Calculated properties

We ran rev-vdW-DF2 on Al(C2H5)3 on the γ-TiAl(110) surface terminated by Al (remark: this method missed its lab check on binding energies; some starts fell apart, so it may be short-lived) and found that its harmonic ΔG_ads at 200 °C, 10 Pa is 0.32 eV, its harmonic ΔG_ads at 300 °C, 10 Pa is 0.62 eV and its harmonic ΔG_ads at 400 °C, 10 Pa is 0.92 eV.
We ran optB88-vdW//rev-vdW-DF2 on SiCl3CH2CHCH2 on Ni-terminated δ-Ni2Si(100), axes b < a < c (remark: the same calculation in rev-vdW-DF2 missed its lab check on binding energies) and found that its harmonic ΔG_ads at 200 °C, 10 Pa is -0.28 eV, its harmonic ΔG_ads at 300 °C, 10 Pa is 0.02 eV and its harmonic ΔG_ads at 400 °C, 10 Pa is 0.32 eV.
When BHCl2* on Ni(111) is calculated with rev-vdW-DF2 (remark: this method missed its lab check on binding energies), the harmonic ΔG_ads at 200 °C, 10 Pa is -0.26 eV, the harmonic ΔG_ads at 300 °C, 10 Pa is -0.01 eV and the harmonic ΔG_ads at 400 °C, 10 Pa is 0.25 eV.
When MoO2F* on Mo(111) is calculated with rev-vdW-DF2 (remark: this method missed its lab check on binding energies), the harmonic ΔG_ads at 200 °C, 10 Pa is -5.14 eV, the harmonic ΔG_ads at 300 °C, 10 Pa is -4.83 eV and the harmonic ΔG_ads at 400 °C, 10 Pa is -4.53 eV.
When SiCl4 adsorbed on Rh(211) is calculated with rev-vdW-DF2 (remark: this method missed its lab check on binding energies), the harmonic ΔG_ads at 200 °C, 10 Pa is 0.36 eV, the harmonic ΔG_ads at 300 °C, 10 Pa is 0.60 eV and the harmonic ΔG_ads at 400 °C, 10 Pa is 0.83 eV.
We ran r2SCAN+rVV10//rev-vdW-DF2 on TaF5 adsorbed on the N-terminated (10-11) surface of ε-TaN (remark: the same calculation in rev-vdW-DF2 missed its lab check on binding energies; some starts fell apart, so it may be short-lived) and found that its harmonic ΔG_ads at 200 °C, 10 Pa is -2.49 eV, its harmonic ΔG_ads at 300 °C, 10 Pa is -2.20 eV and its harmonic ΔG_ads at 400 °C, 10 Pa is -1.92 eV.
When Ru(0001) slab with adsorbed cyclo[C(C(CH3)2)CHCHC(CH2)CHCH] is calculated with optB88-vdW//rev-vdW-DF2 (remark: the same calculation in rev-vdW-DF2 missed its lab check on binding energies), the harmonic ΔG_ads at 200 °C, 10 Pa is -2.61 eV, the harmonic ΔG_ads at 300 °C, 10 Pa is -2.28 eV and the harmonic ΔG_ads at 400 °C, 10 Pa is -1.95 eV.
When C6H6 adsorbed on the silicon-terminated (021) face of the C49 polymorph of TiSi2 (a axis shortest, b axis longest) is calculated with r2SCAN+rVV10//rev-vdW-DF2 (remark: the same calculation in rev-vdW-DF2 missed its lab check on binding energies), the harmonic ΔG_ads at 200 °C, 10 Pa is 0.60 eV, the harmonic ΔG_ads at 300 °C, 10 Pa is 0.82 eV and the harmonic ΔG_ads at 400 °C, 10 Pa is 1.04 eV.
When SiH3F* on Si/Ti-terminated Ti5Si3(0001) is calculated with rev-vdW-DF2 (remark: this method missed its lab check on binding energies; the program warned about an electronic state), the harmonic ΔG_ads at 200 °C, 10 Pa is -1.28 eV, the harmonic ΔG_ads at 300 °C, 10 Pa is -1.02 eV and the harmonic ΔG_ads at 400 °C, 10 Pa is -0.77 eV.
When Al(CH3)2Cl* on Al/Ni-terminated NiAl(110) is calculated with rev-vdW-DF2 (remark: this method missed its lab check on binding energies), the harmonic ΔG_ads at 200 °C, 10 Pa is 0.16 eV, the harmonic ΔG_ads at 300 °C, 10 Pa is 0.43 eV and the harmonic ΔG_ads at 400 °C, 10 Pa is 0.69 eV.
When HCN* on N/Ti-terminated TiN(100) is calculated with optB88-vdW//rev-vdW-DF2 (remark: the same calculation in rev-vdW-DF2 missed its lab check on binding energies), the harmonic ΔG_ads at 200 °C, 10 Pa is 0.47 eV, the harmonic ΔG_ads at 300 °C, 10 Pa is 0.72 eV and the harmonic ΔG_ads at 400 °C, 10 Pa is 0.96 eV.
We ran rev-vdW-DF2 on CH3CHCH2 adsorbed on Si-terminated tetragonal MoSi2(112) (remark: this method missed its lab check on binding energies) and found that its harmonic ΔG_ads at 200 °C, 10 Pa is 0.10 eV, its harmonic ΔG_ads at 300 °C, 10 Pa is 0.37 eV and its harmonic ΔG_ads at 400 °C, 10 Pa is 0.65 eV.
We ran r2SCAN+rVV10//rev-vdW-DF2 on adsorbed AlF3 on Al-terminated RuAl(100) (remark: the same calculation in rev-vdW-DF2 missed its lab check on binding energies) and found that its harmonic ΔG_ads at 200 °C, 10 Pa is -1.72 eV, its harmonic ΔG_ads at 300 °C, 10 Pa is -1.46 eV and its harmonic ΔG_ads at 400 °C, 10 Pa is -1.20 eV.
We ran optB88-vdW//rev-vdW-DF2 on BCl3 adsorbed on Ir(111) (remark: the same calculation in rev-vdW-DF2 missed its lab check on binding energies) and found that its harmonic ΔG_ads at 200 °C, 10 Pa is 0.03 eV, its harmonic ΔG_ads at 300 °C, 10 Pa is 0.28 eV and its harmonic ΔG_ads at 400 °C, 10 Pa is 0.53 eV.
When the cyclic surface species cyclo[CH(SiH3)CHCHCHCH] on the mixed cobalt/silicon-terminated CoSi(100) face is calculated with r2SCAN+rVV10//rev-vdW-DF2 (remark: the same calculation in rev-vdW-DF2 missed its lab check on binding energies; some starts fell apart, so it may be short-lived; the slab's lower magnetic state isn't used), the harmonic ΔG_ads at 200 °C, 10 Pa is -1.01 eV, the harmonic ΔG_ads at 300 °C, 10 Pa is -0.72 eV and the harmonic ΔG_ads at 400 °C, 10 Pa is -0.43 eV.
We ran optB88-vdW//rev-vdW-DF2 on adsorbed AlH3 on Al-terminated Al3Ta(110) (remark: the same calculation in rev-vdW-DF2 missed its lab check on binding energies) and found that its harmonic ΔG_ads at 200 °C, 10 Pa is -0.82 eV, its harmonic ΔG_ads at 300 °C, 10 Pa is -0.57 eV and its harmonic ΔG_ads at 400 °C, 10 Pa is -0.33 eV.
When N2* on Co/Si-terminated CoSi2(110) is calculated with r2SCAN+rVV10//rev-vdW-DF2 (remark: the same calculation in rev-vdW-DF2 missed its lab check on binding energies), the harmonic ΔG_ads at 200 °C, 10 Pa is 0.41 eV, the harmonic ΔG_ads at 300 °C, 10 Pa is 0.63 eV and the harmonic ΔG_ads at 400 °C, 10 Pa is 0.85 eV.
When adsorbed MoO2I on Si-terminated Mo3Si(110) is calculated with r2SCAN+rVV10//rev-vdW-DF2 (remark: the same calculation in rev-vdW-DF2 missed its lab check on binding energies), the harmonic ΔG_ads at 200 °C, 10 Pa is -3.38 eV, the harmonic ΔG_ads at 300 °C, 10 Pa is -3.07 eV and the harmonic ΔG_ads at 400 °C, 10 Pa is -2.76 eV.
We ran r2SCAN+rVV10//rev-vdW-DF2 on NH3* on Hf/N-terminated HfN(100) (remark: the same calculation in rev-vdW-DF2 missed its lab check on binding energies; the program warned about an electronic state) and found that its harmonic ΔG_ads at 200 °C, 10 Pa is -0.08 eV, its harmonic ΔG_ads at 300 °C, 10 Pa is 0.13 eV and its harmonic ΔG_ads at 400 °C, 10 Pa is 0.33 eV.
When AlH2Cp adsorbed on Al/Rh-terminated RhAl(110) is calculated with optB88-vdW//rev-vdW-DF2 (remark: the same calculation in rev-vdW-DF2 missed its lab check on binding energies; some starts fell apart, so it may be short-lived), the harmonic ΔG_ads at 200 °C, 10 Pa is -1.57 eV, the harmonic ΔG_ads at 300 °C, 10 Pa is -1.27 eV and the harmonic ΔG_ads at 400 °C, 10 Pa is -0.97 eV.
When SiH3CH3 adsorbed on W(110) is calculated with RPBE//rev-vdW-DF2 (remark: the same calculation in rev-vdW-DF2 missed its lab check on binding energies), the harmonic ΔG_ads at 200 °C, 10 Pa is -0.97 eV, the harmonic ΔG_ads at 300 °C, 10 Pa is -0.72 eV and the harmonic ΔG_ads at 400 °C, 10 Pa is -0.48 eV.
We ran optB88-vdW//rev-vdW-DF2 on CH2CHCHCH2 on Al-terminated θ-CuAl2(001) (remark: the same calculation in rev-vdW-DF2 missed its lab check on binding energies) and found that its harmonic ΔG_ads at 200 °C, 10 Pa is -0.51 eV, its harmonic ΔG_ads at 300 °C, 10 Pa is -0.21 eV and its harmonic ΔG_ads at 400 °C, 10 Pa is 0.08 eV.
When SiH3OC(CH3)(CHC(CH3)(O)) adsorbed on Ru/Si-terminated CsCl-type RuSi(110) is calculated with r2SCAN+rVV10//rev-vdW-DF2 (remark: the same calculation in rev-vdW-DF2 missed its lab check on binding energies; a lower, chelated state may have been missed), the harmonic ΔG_ads at 200 °C, 10 Pa is -0.83 eV, the harmonic ΔG_ads at 300 °C, 10 Pa is -0.49 eV and the harmonic ΔG_ads at 400 °C, 10 Pa is -0.16 eV.
When AlHBr2* on Al/Sc-terminated Al3Sc(111) is calculated with optB88-vdW//rev-vdW-DF2 (remark: the same calculation in rev-vdW-DF2 missed its lab check on binding energies; some starts fell apart, so it may be short-lived), the harmonic ΔG_ads at 200 °C, 10 Pa is -0.67 eV, the harmonic ΔG_ads at 300 °C, 10 Pa is -0.42 eV and the harmonic ΔG_ads at 400 °C, 10 Pa is -0.18 eV.